First-principles data

At the GGA-PBE level, the (001) facet of IrCoGeSi (No. 4) (4.8 Å thin film) shows a surface energy of 1.13 J/m2.